Formula  Space group  System  Theory  Remark  Result
GeSiO$_{4}$  Cc  biaxially strained by -1.6% in the (001) plane  MACE-MPA-0 (machine-learned potential)  -  strain energy 1.872 meV per atom; mean in-plane stress σ$_{∥}$ (positive = tensile) -1.159 GPa
PtNiAl$_{2}$  P2$_{1}$  biaxially strained by -0.8% in the (010) plane  DFT-PBEsol  -  strain energy 1.783 meV per atom; mean in-plane stress σ$_{∥}$ (positive = tensile) -2.646 GPa
Sr2RuSnO6  I4/m  -  DFT-PBEsol  -  N(E) within ~0.2 eV of E$_{F}$ 0.489 states/eV per atom; spin polarisation of the electronic states near the Fermi level -99.73 %
ScB2N3  Cm  +1% biaxial strain in the (001) plane  SevenNet-0 (machine-learned potential)  -  strain energy 1.733 meV per atom; mean in-plane stress σ$_{∥}$ (positive = tensile) 3.194 GPa
barium ferroniobate  P4/mmm  biaxially strained by -3% in the (001) plane  DFT-PBE  doubtful  strain energy 21.39 meV per atom
CrC$_{2}$  P6/mmm  lattice fixed to that of CrB$_{2}$  DFT-PBEsol  -  avg. NN distance r$_{NN}$ 1.888 Å; mean distance d$_{avg}$ of the 3 nearest atoms from the C site 1.709 Å
Cd$_{3}$S$_{2}$Se  P3m1  biaxially strained by -2% in the (0001) plane  PBE0@PBE  -  calculated band gap 2.18 eV
Ga$_{2}$Al$_{2}$GeO$_{8}$  C2/m  +1% [010] uniaxial strain, lateral dimensions fixed  r2SCAN+rVV10  -  electron effective mass m* 0.34 m_0